First-principles data

zinc-blende GaSb (F-43m), Zn on Ga's site, charge -1, no free-carrier scattering, 1e20 defects/cm³ | r²SCAN + T-matrix and Boltzmann transport (remark: this method missed its lab check on dopants that give free carriers) | lattice thermal conductivity at 300 K (with only the defect's mass change): 36.2 W/(m K)